Calculated properties

Tb5C2Br9 (P21/c, #14) was studied in r2SCAN+rVV10, where its mean Bader charge (Tb) equals 1.85 e, its mean Bader charge (C) equals -1.46 e and its mean Bader charge (Br) equals -0.70 e.
Pd3Ba (R-3m, #166) was studied in r2SCAN, where its mean Bader charge (Ba) equals 1.22 e and its mean Bader charge (Pd) equals -0.41 e.
Within r2SCAN, hexagonal AlPdEr is found to have a mean Bader charge (Er) of 1.57 e, a mean Bader charge (Pd) of -2.33 e and a mean Bader charge (Al) of 0.76 e.
C11H10CdN2O5 (P-1, #2) was studied in r2SCAN+rVV10, where its mean Bader charge (N) equals -1.34 e, its mean Bader charge (H) equals 0.25 e, its mean Bader charge (Cd) equals 1.37 e, its mean Bader charge (C) equals 0.47 e and its mean Bader charge (O) equals -1.26 e.
Al2MoTi (P4/mmm, #123) was studied in r2SCAN, where its mean Bader charge (Ti) equals 1.11 e, its mean Bader charge (Mo) equals -1.25 e and its mean Bader charge (Al) equals 0.07 e.
Within r2SCAN+rVV10, HfTe (P4/nmm, #129) is found to have a mean Bader charge (Hf) of 1.02 e and a mean Bader charge (Te) of -1.02 e.
Zn4Au3MgLa2 (P-4m2, #115) was studied in r2SCAN, where its mean Bader charge (La) equals 1.59 e, its mean Bader charge (Mg) equals 1.47 e, its mean Bader charge (Au) equals -1.34 e and its mean Bader charge (Zn) equals -0.15 e.
Within r2SCAN+U, KVCO7P (P21, #4) is found to have a mean Bader charge (K) of 0.91 e, a mean Bader charge (V) of 2.29 e, a mean Bader charge (C) of 2.33 e, a mean Bader charge (P) of 3.90 e and a mean Bader charge (O) of -1.35 e.